Simulation summary

According to DFT-r2SCAN, Al6TaW in C2/m, No. 12 has a D(E) averaged from about 0.2 eV below to about 0.2 eV above E_F of 0.369 states/eV per atom.